Computed values

## rhombohedral Ti2AlC (space group R-3m), (11-20) biaxial strain, ε = -1%
r2SCAN results
lattice constant c: 20.45 angstrom
ρ: 4.082 g/cm3
average nearest-neighbor distance ⟨d_NN⟩: 2.281 angstrom
minimum first-shell coordination distance d_min of C: 2.087 angstrom
maximum distance from C to its first-shell neighbors: 2.103 angstrom
out-of-plane strain normal to (11-20): 0.394 %
experiment: unstrained Ti2AlC (P63/mmc): density 4.11 g/cm³ (theoretical density from lattice parameters)